Calculated properties

According to MACE-MPA-0 (machine-learned potential), the (010) surface plane of orthorhombic magnesium orthosilicate (Mg2SiO4) (Pbam) (13.2 Å thick film) has a γ_surf of 1.43 J/m2.

According to DFT-LDA, the monoclinic NaLiSb2Se4(010) surface (Cm) (8.6 Å thick film) has a VBM depth below vacuum of 5.08 eV.

According to GGA-PBE, the monoclinic TaNbO5(010) surface (P2_1/m) (3.9 Å thick film) has a CBM depth below vacuum of 4.02 eV.

At the revPBE+D3(BJ) level, the point defect v_Sb^0 in CuPt-ordered Ga2AsSb (28-atom supercell, referenced to the pure elements) (remark: doubtful: it includes the strain energy of another functional's geometry) shows a formation enthalpy of 2.68 eV.